Computed values

SevenNet-0 (machine-learned potential) gives CuLaC<sub>2</sub>O<sub>6</sub> [#148] an elastic modulus C<sub>11</sub> of 54.60 GPa, an elastic modulus C<sub>12</sub> of 135.9 GPa, an elastic modulus C<sub>13</sub> of 49.51 GPa, an elastic modulus C<sub>33</sub> of 74.56 GPa and an elastic modulus C<sub>44</sub> of -17.62 GPa.
PBEsol predicts that TlInS2-II [R-3m] has a lowest optical-branch frequency at the BZ center (negative for an imaginary mode) of 46.22 1/cm.